According to vdW-DF2, Ti4CO (#10) has a formation energy per atom of -1.30 eV per atom.
At the rVV10 level, TiHf2Se4S2 (#12) shows a formation energy per atom of -1.34 eV per atom.
At the DFT (LDA) level, Cd2CsBO3BrCl (#146) (remark: doubtful: it includes the strain energy of another functional's geometry) shows a formation energy per atom of -1.81 eV per atom.
According to vdW-DF3-opt1, Li2ScGaSe4 (I-4) has a formation energy per atom of -1.15 eV per atom.
According to PET-OMat-S (machine-learned potential), In4AlAs3Sb2 (Cm) has a formation energy per atom of -0.20 eV per atom.
At the r2SCAN+SOC level, Ca2P (#141) shows a formation energy per atom of -0.99 eV per atom.
At the TPSS level, NbYN2 (#194) (remark: doubtful: it includes the strain energy of another functional's geometry) shows a formation energy per atom of -1.56 eV per atom.
According to r2SCAN+rVV10, Cu3NiSc4 (#123) has a formation energy per atom of -0.33 eV per atom.
At the r2SCAN+rVV10 level, AgHg2AlO4 (I-42m) shows a formation energy per atom of -1.15 eV per atom.
According to HSE06+D3(BJ), Ge2AsPSe2 (#2) has a formation energy per atom of -0.12 eV per atom.
According to DFT (LDA), SbSeBr (#11) has a formation energy per atom of -0.56 eV per atom.
According to DFT-r2SCAN, W2SrBaO8 (#119) has a formation energy per atom of -2.83 eV per atom.
At the MACE-MPA-0 (machine-learned potential) level, Pt10SiGe (P-1) shows a formation energy per atom of -0.24 eV per atom.
At the PET-OMat-S (machine-learned potential) level, Ca2RuNi2 (Immm) shows a formation energy per atom of -0.07 eV per atom.
According to rev-vdW-DF2, GaAl2As2Bi (#8) has a formation energy per atom of -0.22 eV per atom.
At the MACE-MPA-0 (machine-learned potential) level, Ba2Y2O5 (Ima2) shows a formation energy per atom of -3.20 eV per atom.
At the RPA@r2SCAN level, V2SrO6 (#12) shows a formation energy per atom of -2.64 eV per atom.
At the r2SCAN-L level, YTiN2 (R-3m) shows a formation energy per atom of -1.80 eV per atom.
According to DFT-PBEsol, Al3CuBa (#107) has a formation energy per atom of -0.23 eV per atom.
According to DFT-PBEsol, In2AuBaSi (#107) has a formation energy per atom of -0.50 eV per atom.
According to r2SCAN+D3(BJ), AgH4WNS4 (#82) has a formation energy per atom of -0.48 eV per atom.
At the DFT-PBEsol level, AuLiTe2 (#156) shows a formation energy per atom of -0.15 eV per atom.
According to DFT-r2SCAN, NiCrBaAs2 (#119) (remark: doubtful) has a formation energy per atom of -0.78 eV per atom.
According to DFT-HSE06, HfSnGe2 (#156) has a formation energy per atom of 0.22 eV per atom.
According to WC, TiW4Ta3 (#25) (remark: doubtful: it includes the strain energy of another functional's geometry) has a formation energy per atom of 0.07 eV per atom.
At the r2SCAN+rVV10 level, Ru2NbHfN4 (#156) shows a formation energy per atom of -0.51 eV per atom.
At the DFT-PBEsol level, ZnCaSi (#74) shows a formation energy per atom of -0.36 eV per atom.
According to DFT-PBEsol, Co2Ru4NbTa (#139) has a formation energy per atom of -0.18 eV per atom.
At the PET-OMat-S (machine-learned potential) level, In4AuCo (#123) shows a formation energy per atom of -0.08 eV per atom.
According to DFT (LDA), Al3Rh (#223) (remark: doubtful: it includes the strain energy of another functional's geometry) has a formation energy per atom of -0.61 eV per atom.
According to DFT (LDA), Zn4Cd2S2TeSe3 (#5) (remark: doubtful: it includes the strain energy of another functional's geometry) has a formation energy per atom of -0.60 eV per atom.
According to vdW-DF3-opt2, BiKSTe (#160) (remark: doubtful: it includes the strain energy of another functional's geometry) has a formation energy per atom of -0.77 eV per atom.